Cs2TlPo6 (I4/mmm) by r²SCAN+rVV10 -> formation energy from the elements -0.47 eV per atom